First-principles data

Formula	Symmetry	Case	Theory	Remark	Result
Co2 Y1 Zn10	C2/m	v_{Zn}⁰ (14-fold site), 26 atoms per supercell	PBEsol+DMFT	-	long-time d-shell moment in the paramagnet (maximum over sites) 0.663 μB; largest instantaneous d-electron local moment 1.455 μB
Ge1 Ti1 V1	I4/mmm	(001) surface plane, film thickness 6.9 Å	PBEsol+DMFT	-	long-time d-shell moment in the paramagnet (maximum over sites) 0.272 μB; largest instantaneous d-electron local moment 1.831 μB; quasiparticle mass renormalization 1.294
ZrNb4CrC6	P2/m	neutral C vacancy (site 1 of 4), 24-atom cell	PBEsol+DMFT	not the ground state	long-time d-shell moment in the paramagnet (maximum over sites) 1.685 μB; largest instantaneous d-electron local moment 2.418 μB
Co2NiCuAl4	Pmm2	Rh substituting for Co (site 1 of 2), 1 in 8	PBEsol+DMFT	-	long-time d-shell moment in the paramagnet (maximum over sites) 0.174 μB; largest instantaneous d-electron local moment 1.339 μB
Ca1 O4 Ru1	I4₁/amd	Na_{Ca}, site fraction 1/6	PBEsol+DMFT	-	long-time d-shell moment in the paramagnet (maximum over sites) 1.177 μB; largest instantaneous d-electron local moment 1.914 μB
Cr1 Ni5	P-62m	(10-10) surface plane, film thickness 7.4 Å	PBEsol+DMFT	-	long-time d-shell moment in the paramagnet (maximum over sites) 2.672 μB; largest instantaneous d-electron local moment 3.196 μB
Hf4 N7 Ti1 Zr2	R3m	-	PBEsol+DMFT	-	long-time d-shell moment in the paramagnet (maximum over sites) 0.109 μB; largest instantaneous d-electron local moment 1.430 μB
Co1 Ga1 Ru1 Ta1	F-43m	-	PBEsol+DMFT	-	long-time d-shell moment in the paramagnet (maximum over sites) 0.555 μB; largest instantaneous d-electron local moment 1.485 μB
Ir1 Mn2	-	(010)-cut slab, roughly 7 Å in thickness, outermost Ir sites occupied by Pt	PBEsol+DMFT	-	long-time d-shell moment in the paramagnet (maximum over sites) 3.895 μB; largest instantaneous d-electron local moment 3.998 μB
Co1 Fe1 Zn1	-	(110)-cut slab, roughly 10 Å in thickness, outermost Co sites occupied by Ir	PBEsol+DMFT	-	long-time d-shell moment in the paramagnet (maximum over sites) 2.172 μB; largest instantaneous d-electron local moment 2.537 μB
Fe4 Sc1 Ta1	F-43m	-	PBEsol+DMFT	-	long-time d-shell moment in the paramagnet (maximum over sites) 0.895 μB; largest instantaneous d-electron local moment 2.012 μB
Co3 Mn2 Ta1	Cmmm	-	PBEsol+DMFT	-	long-time d-shell moment in the paramagnet (maximum over sites) 3.476 μB; largest instantaneous d-electron local moment 3.644 μB
As1 Cs1 Mn1	P4/nmm	-	PBEsol+DMFT	-	long-time d-shell moment in the paramagnet (maximum over sites) 3.403 μB; largest instantaneous d-electron local moment 3.593 μB
Al5 Ni1 Ti1	P4/mmm	-	PBEsol+DMFT	-	long-time d-shell moment in the paramagnet (maximum over sites) 0.189 μB; largest instantaneous d-electron local moment 1.663 μB; quasiparticle mass renormalization 1.114
Al3 Mo2 Zn9	P-3m1	Zn_{Mo}⁰, 42 atoms per supercell	PBEsol+DMFT	-	long-time d-shell moment in the paramagnet (maximum over sites) 0.031 μB; largest instantaneous d-electron local moment 1.702 μB
Al1 Co2 Ir1	P4/mmm	(110) surface plane, film thickness 5.5 Å	PBEsol+DMFT	-	long-time d-shell moment in the paramagnet (maximum over sites) 0.645 μB; largest instantaneous d-electron local moment 1.561 μB; quasiparticle mass renormalization 1.715
Fe1 Ir1 Pt6	C2/m	Al_{Fe}, site fraction 1/4	PBEsol+DMFT	-	long-time d-shell moment in the paramagnet (maximum over sites) 2.864 μB; largest instantaneous d-electron local moment 3.021 μB
Pd5Ni	P4/mmm	-	PBEsol+DMFT	-	long-time d-shell moment in the paramagnet (maximum over sites) 0.702 μB; largest instantaneous d-electron local moment 1.071 μB; quasiparticle mass renormalization 1.538
Al1 Fe1 Mn2	P4mm	Ni_{Mn} (next to 4 Al and 8 Mn), site fraction 1/16	PBEsol+DMFT	-	long-time d-shell moment in the paramagnet (maximum over sites) 3.069 μB; largest instantaneous d-electron local moment 3.380 μB
Ge1 Mn2 Ni3	R-3m	-	PBEsol+DMFT	-	long-time d-shell moment in the paramagnet (maximum over sites) 3.739 μB; largest instantaneous d-electron local moment 3.857 μB
Co2 Ge1 Ni2 Pd2 Si2	Pm	-	PBEsol+DMFT	-	long-time d-shell moment in the paramagnet (maximum over sites) 0.384 μB; largest instantaneous d-electron local moment 1.419 μB; quasiparticle mass renormalization 1.444
Ag1 Al1 Co1 Ni1	Pmmm	-	PBEsol+DMFT	-	long-time d-shell moment in the paramagnet (maximum over sites) 0.755 μB; largest instantaneous d-electron local moment 1.514 μB; quasiparticle mass renormalization 2.163
Cu1 O3 Sr2	Immm	-	PBEsol+DMFT	-	long-time d-shell moment in the paramagnet (maximum over sites) 0.137 μB; largest instantaneous d-electron local moment 0.760 μB
Au1 Co4 Zr1	F-43m	Co_{Au}⁰, 24 atoms per supercell	PBEsol+DMFT	-	long-time d-shell moment in the paramagnet (maximum over sites) 1.656 μB; largest instantaneous d-electron local moment 1.888 μB